{"formula": "TaH(CH3)2Cl2 + SiH4 → TaH2(CH3)Cl2 + SiH3CH3 (gas-phase ligand exchange)", "xc": "ωB97X-D3(BJ)", "ΔS‡(298 K, 1 bar) relative to separated reactants on the singlet surface [J/(mol K)]": -175.3, "zero-point energy correction to the activation enthalpy from separated reactants (singlet pathway) [kJ/mol]": 18.5}
{"formula": "ordered Mg0.25Zn0.75Se", "sg": "P-43m, No. 215", "case": "Sc_Mg center, ordered alloy, chemical potentials referenced to the elemental phases", "xc": "r²SCAN with HSE06 band edges", "remark": "not checked against measurements", "defect formation enthalpy with the Fermi energy at midgap [eV]": -0.71, "preferred defect charge q with the electron chemical potential at mid-gap [e]": 1}
{"formula": "β-ZrF4(-111) slab", "case": "reaction Zr(HCOO)4* → Zr vacancy + Zr(HCOO)4(g) at a top Zr atom (originally bonded to 6 F), cell area 1.80 nm²", "xc": "ωB97M-V//r²SCAN+rVV10", "remark": "not checked against measurements; a state may be metastable", "E_des of the etch product [eV]": 3.32}
{"formula": "gas-phase dissociation La(NMe2)2(OH) → La(NMe2)(OH) + NMe2", "xc": "ωB97M-V//ωB97X-D3(BJ)", "remark": "not checked against measurements", "dissociation energy at 0 K [eV]": 3.41}
{"formula": "an O vacancy in amorphous In-Sn oxide (In:Sn = 1:1)", "case": "mean over sites, Fermi level at the conduction band minimum, against ½O2", "xc": "DD-PBE0", "remark": "a learned potential made the glass; not checked against measurements; some of its traps are shallow in r2SCAN, and may ionise in a larger cell", "energy required to form the defect in charge state 0 [eV]": 3.01}
{"formula": "non-crystalline In-Zn oxide of metal composition In:Zn = 1:1", "case": "In atom (bonded to 5 O; 2.96 Å from the defect) at an O vacancy with one H 2.0 Å away (charge -1; as H on metal; the missing O was bonded to 3 In and 1 Zn; the metals nearest to the vacant site are Zn at 1.5 Å, In at 2.0 Å, In at 2.3 Å, In at 2.8 Å and In at 3.0 Å)", "xc": "HSE06 on r²SCAN geometries", "remark": "such values missed their lab check, which had only other elements; a learned potential made the glass; it may ionize in a larger cell; metals trap two of the electrons, and in HSE06 such forms are almost never as stable as charge +1", "QCC C_Q for In-115 [MHz]": -87}
{"formula": "Si dangling bond (backed by three N) with P in place of the Si near the interface of SiO2 on Si3N4 (model 2)", "case": "2.3 angstroms inside the Si3N4 (amorphous) from interface 1", "xc": "DFT-r2SCAN", "remark": "one site in one model; a metastable level in HSE06; the defect moves or rebonds away from this site; its depth differs with its charge; the same calculation in HSE06 missed its lab check", "(-1/-2) charge transition level above the VBM of amorphous Si3N4 [eV]": 2.28}
{"formula": "the reactant complex of the gas-phase protolysis Ta(NH2)3I2 + NH3 → Ta(NH2)4I + HI", "case": "singlet", "xc": "ωB97X-D3(BJ)", "distance between the H and I atoms that become bonded in the reaction [angstrom]": 2.91, "H-I MBO (bond formed on reaction)": 0.00}